Computed values

| Crystal | System | Theory | Remark | Result |
|---|---|---|---|---|
| C2H5SH adsorbed on bare Ni(100) | molecular adsorption, coverage 1.04 nm⁻² | r²SCAN+rVV10 in VASP | this method missed its lab check; at best metastable, as a reacted form is lower in r2SCAN+rVV10 | adsorption energy (negative if bound) -1.82 eV |
| SiHCl3* on Si-terminated PtSi(011) (b < a < c) at a preadsorbed Si coverage of 15.8 nm⁻² | A = 1.58 nm² | rev-vdW-DF2 | this method missed its lab check on clean surfaces; the search may have missed a lower arrangement of the layer | adsorption energy (negative if bound) -0.44 eV; change in adsorption energy from the clean surface (positive if weaker) -0.06 eV |
| H2O adsorbed on Rh(111) precovered with 1.9 (EtCp) per nm² | 1.57 nm² cell | r²SCAN+rVV10//rev-vdW-DF2 | the same calculation in rev-vdW-DF2 missed its lab check on clean surfaces; the slab's lower magnetic state isn't used | adsorption energy (negative if bound) -0.51 eV |
| MoF6/Si-terminated Mo3Si(110) with an I precoverage of 5.2 nm⁻² | A = 1.35 nm² | r²SCAN+rVV10//rev-vdW-DF2 | the same calculation in rev-vdW-DF2 missed its lab check on clean surfaces | adsorption energy (negative if bound) -2.19 eV; change in adsorption energy from the clean surface (positive if weaker) 0.40 eV |